Task: estimate the DFT (r2SCAN) result for orthorhombic Au<sub>5</sub>K<sub>5</sub>Rb<sub>2</sub>O<sub>2</sub> (Immm, no. 71).
Answer: modulus of the oxygen nuclear quadrupole coupling e²Qq/h 6.80 MHz and O NQR frequency ν<sub>NQR</sub> (highest line) 2.03 MHz

Task: estimate the hybrid DFT (HSE06) result for trigonal NpKRbBr<sub>6</sub> (P-31c, no. 163).
Answer: theoretical band gap E<sub>g</sub> 3.08 eV

Q: What does DFT (r2SCAN) give for tetragonal Rh<sub>2</sub>LaAsP (P4/nmm, no. 129)?
A: The As 4s electron count per atom (filled states) is 1.5, the occupied As 4s band centre relative to E<sub>F</sub> is -11.89 eV, the As 4p electron count per atom (filled states) is 3.5, the occupied As 4p band centre relative to E<sub>F</sub> is -4.26 eV, the P 3p electron count per atom (filled states) is 3.5 and the occupied P 3p band centre relative to E<sub>F</sub> is -4.37 eV.

Q: What does DFT (r2SCAN) give for monoclinic SnVNi<sub>2</sub> (C2/m, no. 12)?
A: The average Bader charge of Ni is -0.57 e, the average Bader charge of V is 1.03 e and the average Bader charge of Sn is 0.10 e.